Simulation summary

Compound	Case	Functional	Remark	O-N bond length [Å]	Highest harmonic wavenumber of the defect's atoms, with the host held [cm-1]	Bader charge of that O [e]	Bader charge of that N [e]
N_O defect in a-In-Ga-O (In/Ga = 3/1)	charge +1, as N bonded to an O, with O bonded to In at 2.18 Å, In at 2.28 Å, Ga at 2.28 Å, and N bonded to Ga at 1.90 Å, In at 2.22 Å, In at 2.24 Å	r2SCAN	a learned potential made the glass	1.534	761	-0.89	-0.94
N_O in a-InGaZnO4	charge +1, as N bonded to an O, with O bonded to Zn at 2.00 Å, In at 2.19 Å, Zn at 2.23 Å, and N bonded to Zn at 1.92 Å, Ga at 2.02 Å, Zn at 2.02 Å	r2SCAN	a learned potential made the glass	1.573	710	-0.92	-0.89